Computed values

crystal  symmetry  method  result
TaMoS3  P21/m  DFT-r2SCAN  B0 102 GPa
LaAl2N3  Cmc21  DFT-r2SCAN  ρ_calc 4.93 g/cm3; energy above the convex hull of competing phases 44 meV/atom; atomisation energy per atom 5.81 eV/atom
Ba3O2Te  Cmcm, orthorhombic  r2SCAN+rVV10  V/N 29.5 Å³/atom
TiSi2O6  C2/m, monoclinic  DFT-r2SCAN  G 52 GPa; Young's modulus 130 GPa